Calculated properties

tetragonal SnSiC2 (P-4m2) by WC -> computed Eg 1.1 eV
β-MoSi2 (P6222) by HSEsol -> computed Eg 0.5 eV
monoclinic In3AlN4 (Pc), (001) biaxial strain, ε = -1% by DFT (r2SCAN) -> computed Eg 0.9 eV
cubic AuAlCr4S8 (F-43m), magnetic ordering: ferromagnetic by hybrid DFT (HSE06) -> computed Eg 1.3 eV
orthorhombic HfWO5 (Pmma) by DFT-PBE -> computed Eg 0.2 eV
Cu2Cd (P63/mmc), +2% uniaxial strain along [11-20], other dimensions held by DFT-PBEsol -> computed Eg 0.0 eV
tetragonal InBeP (P4/nmm) by DFT-PBE -> computed Eg 0.0 eV
orthorhombic Cd2HgTe3 (Imm2) by DFT-PBE (remark: doubtful: the gap is so narrow that the bands may be crossed or inverted) -> computed Eg 0.1 eV